Simulation summary

r2SCAN on r2SCAN+rVV10 geometries run on a-SiOCN containing 11 at.% H (Si40O40N18C10H14 cell), one NH3 molecule, at one cell's lowest site, centred 2.33 Å from the nearest atom of the undisturbed glass, closest contact N to Si 2.01 Å (remark: not checked against measurements; the glass is a bond-switching model) finished: E_sol (vs. free gas, < 0 if bound) = -0.63 eV
RPBE on rescaled r2SCAN geometries run on cubic ZrN [Fm-3m], H bound to the N vacancy, H next to 6 Zr, including the vacancy's formation, H taken from H2 gas, removed N referred to the pure element (remark: not checked against measurements) finished: solution energy without ZPE correction = 2.29 eV, ΔE_sol (with r2SCAN ZPE correction) = 2.30 eV
PBEsol on r2SCAN geometries run on orthorhombic TiSi2 [Fddd], Ru_Si center (remark: not checked against measurements) finished: E_sol(Ru), μ_Ru = E_bulk(Ru), μ_Si = E_bulk(Si) = 1.56 eV
optB86b-vdW on r2SCAN geometries run on cubic CoSi2 [Fm-3m], Al_Co center, rich limits set by the pure elements or spontaneous vacancies, ignoring other compounds (remark: not checked against measurements) finished: dissolution energy of Al from bulk Al (Co-rich) = 2.37 eV, dissolution energy of Al from bulk Al (Si-rich) = 1.03 eV
HSE06 on r2SCAN geometries run on Al_i in amorphous GeO2, charge +2, Fermi level at mid-gap, mean over cells' lowest sites (remark: not checked against measurements; a learned potential made the glass) finished: solution energy referenced to the isolated Al atom = -6.38 eV
PBEsol on r2SCAN geometries run on Ta2C [P-3m1], Co on Ta's site, rich limits set by the pure elements or spontaneous vacancies, ignoring other compounds (remark: not checked against measurements) finished: dissolution energy of Co from bulk Co (Ta-rich) = 2.52 eV, dissolution energy of Co from bulk Co (C-rich) = 1.52 eV
DD-PBE0 on r2SCAN geometries run on interstitial Mo in a-SiCN:H with 39 at.% H, charge 0, mean over cells' lowest sites (remark: not checked against measurements; the glass is a bond-switching model) finished: solution energy referenced to the isolated Mo atom = -2.26 eV
r2SCAN+rVV10 run on OSG network (SiCOH) of composition Si22C22O33H66 with as many CH3 groups as silicon atoms, one HF molecule, at one cell's lowest site, centred 2.61 Å from the nearest atom of the undisturbed glass, closest contact H to O 1.70 Å (remark: not checked against measurements; the glass is a bond-switching model) finished: E_sol (vs. free gas, < 0 if bound) = -0.58 eV, zero-point vibrational energy (ZPVE) correction to the solution energy = 0.07 eV
RPBE on r2SCAN geometries run on tetragonal Al2Cu [I4/mcm], Ga_Al center (remark: not checked against measurements) finished: E_sol(Ga), μ_Ga = E_bulk(Ga), μ_Al = E_bulk(Al) = 0.17 eV
r2SCAN on r2SCAN+rVV10 geometries run on amorphous SiO2 network, one Kr atom, at one cell's lowest site, centred 3.54 Å from the nearest atom of the undisturbed glass, closest contact Kr to O 3.55 Å (remark: not checked against measurements; a learned potential made the glass) finished: E_sol (vs. free gas, < 0 if bound) = -0.12 eV
r²SCAN run on V2N [P-31m], interstitial W (remark: not checked against measurements; it pushes an atom of V off its site) finished: impurity formation energy of W with μ_W = E_bulk(W) = 6.47 eV
r2SCAN on r2SCAN+rVV10 geometries run on amorphous phosphosilicate with a 1:8 phosphorus-to-silicon atom ratio (represented by Si32P4O74), one Xe atom, at one cell's lowest site, centred 3 Å from the nearest atom of the undisturbed glass, closest contact Xe to O 3.25 Å (remark: not checked against measurements; the glass is a bond-switching model; bonds of the glass change; counted from a lower form of the glass) finished: E_sol (vs. free gas, < 0 if bound) = 0.27 eV
PBEsol on r2SCAN geometries run on IrO2 [P42/mnm], Cu on Ir's site (remark: not checked against measurements; a structure wasn't relaxed in its final electronic state) finished: E_sol(Cu), μ_Cu = E_bulk(Cu), μ_Ir = E_bulk(Ir) = 0.91 eV
r²SCAN run on cubic Rh [Fm-3m], C–vacancy complex, C next to 5 Rh, including the vacancy's formation, C taken from CH4 with release of H2 (remark: not checked against measurements) finished: solution energy without ZPE correction = 3.63 eV, E_sol (with ZPE) = 3.06 eV
r²SCAN run on WN [Pm-3m], interstitial Cu (remark: not checked against measurements) finished: impurity formation energy of Cu with μ_Cu = E_bulk(Cu) = 2.47 eV
r2SCAN+rVV10 run on hydrogenated amorphous silicon, with 10% H (modelled as H12Si108), one CO2 molecule, at one cell's lowest site, centred 2.53 Å from the nearest atom of the undisturbed glass, closest contact O to H 2.52 Å (remark: not checked against measurements; a learned potential made the glass; for the intact gas, which may also react with the glass) finished: E_sol (vs. free gas, < 0 if bound) = -0.33 eV, zero-point vibrational energy (ZPVE) correction to the solution energy = 0.02 eV
r2SCAN on r2SCAN+rVV10 geometries run on amorphous carbon-doped silicon oxide (SiCOH) with a methyl/Si molar ratio of two thirds (represented by Si27C18O45H54), one H2 molecule, at one cell's lowest site, centred 3.07 Å from the nearest atom of the undisturbed glass, closest contact H to O 2.88 Å (remark: not checked against measurements; the glass is a bond-switching model) finished: E_sol (vs. free gas, < 0 if bound) = -0.03 eV
HSE06 on r2SCAN geometries run on Cu_i in amorphous La2O3, charge -1, Fermi level at mid-gap, mean over cells' lowest sites (remark: not checked against measurements; a learned potential made the glass; the glass settled further in some cells) finished: solution energy referenced to the isolated Cu atom = -0.80 eV
r2SCAN on r2SCAN+rVV10 geometries run on amorphous Si4O5N2 network, one Ne atom, at one cell's lowest site, centred 2.85 Å from the nearest atom of the undisturbed glass, closest contact Ne to O 2.87 Å (remark: not checked against measurements; a learned potential made the glass) finished: E_sol (vs. free gas, < 0 if bound) = -0.05 eV
r²SCAN run on cubic AlRu [Pm-3m], S bound to the Ru vacancy, S next to 7 Ru and 4 Al, one Al atom moved from its own site to a site of Ru, including the vacancy's formation, S taken from H2S with release of H2, removed Ru referred to the pure element (remark: not checked against measurements) finished: solution energy without ZPE correction = 1.49 eV, E_sol (with ZPE) = 1.40 eV
DD-PBE0 on r2SCAN geometries run on an extra Co atom in porous organosilicate glass (SiCOH) with two methyl groups to three Si, charge -1, Fermi level at mid-gap, mean over cells' lowest sites (remark: not checked against measurements; the glass is a bond-switching model) finished: solution energy referenced to the isolated Co atom = 3.04 eV
PBEsol on rescaled r2SCAN geometries run on cubic Mo [Im-3m], O_i center, most stable site, O next to 6 Mo, O taken from O2 gas (remark: the same calculation in r2SCAN missed its lab check on heats of solution) finished: solution energy without ZPE correction = -0.25 eV, ΔE_sol (with r2SCAN ZPE correction) = -0.24 eV
r²SCAN run on cubic HfN [Fm-3m], O bound to the Hf vacancy, O next to 3 Hf and 4 N, including the vacancy's formation, O taken from H2O with release of H2, removed Hf referred to the pure element (remark: not checked against measurements; a site further from the vacancy may bind it more) finished: solution energy without ZPE correction = 2.90 eV, E_sol (with ZPE) = 2.71 eV
r2SCAN+rVV10 on r2SCAN geometries run on an extra Sr atom in organosilicate glass (SiCOH) with CH2 as a quarter of its bridges, charge 0, mean over cells' lowest sites (remark: not checked against measurements; the glass is a bond-switching model) finished: E_sol vs. bulk Sr = -0.21 eV, solution energy referenced to the isolated Sr atom = -2.19 eV
PBEsol on r2SCAN geometries run on tetragonal Al3Ti [I4/mmm], Hf_Al center, the lowest of the inequivalent sites, rich limits set by the pure elements or spontaneous vacancies, ignoring other compounds (remark: not checked against measurements) finished: dissolution energy of Hf from bulk Hf (Ti-rich) = -0.03 eV, dissolution energy of Hf from bulk Hf (Al-rich) = 0.51 eV
r²SCAN run on cubic TiRu [Pm-3m], W_Ti center (remark: not checked against measurements) finished: E_sol(W), μ_W = E_bulk(W), μ_Ti = E_bulk(Ti) = 1.97 eV
RPBE on r2SCAN geometries run on Al_i in amorphous TaB2, relaxed from the largest voids, mean over sites (remark: not checked against measurements; a learned potential made the glass; the glass settled further at some sites) finished: E_sol vs. bulk Al = 0.51 eV
r2SCAN+rVV10 run on organosilicate glass (SiCOH) with CH2 as a quarter of its bridges (modelled as Si32C16O48H32), one Kr atom, at one cell's lowest site, centred 3.05 Å from the nearest atom of the undisturbed glass, closest contact Kr to H 3.11 Å (remark: not checked against measurements; the glass is a bond-switching model) finished: E_sol (vs. free gas, < 0 if bound) = -0.30 eV, zero-point vibrational energy (ZPVE) correction to the solution energy = 0.00 eV
r²SCAN run on hexagonal MoC [P-6m2], Ru_Mo center, rich limits set by the pure elements or spontaneous vacancies, ignoring other compounds (remark: not checked against measurements) finished: dissolution energy of Ru from bulk Ru (Mo-rich) = 0.97 eV, dissolution energy of Ru from bulk Ru (C-rich) = 0.54 eV
r²SCAN run on cubic ScAl3 [Pm-3m], P bound to the Al vacancy, P next to 4 Sc and 8 Al, including the vacancy's formation, P taken from PH3 with release of H2, removed Al referred to the pure element (remark: not checked against measurements) finished: solution energy without ZPE correction = 0.40 eV, E_sol (with ZPE) = 0.19 eV
r²SCAN run on Pt_i in amorphous W2N, relaxed from the largest voids, mean over sites (remark: not checked against measurements; a learned potential made the glass) finished: E_sol vs. bulk Pt = 0.07 eV
PBEsol on rescaled r2SCAN geometries run on orthorhombic Ni2Si [Pnma], O bound to the Si vacancy, O next to 1 Si and 4 Ni, including the vacancy's formation, O taken from H2O with release of H2, removed Si referred to the pure element (remark: not checked against measurements) finished: solution energy without ZPE correction = 4.38 eV, ΔE_sol (with r2SCAN ZPE correction) = 4.17 eV